DFT results

We ran PET-MAD-S 1.6 (machine-learned potential) on Ca2YMg3 (P4/mmm) and found that its bulk modulus is 29 GPa.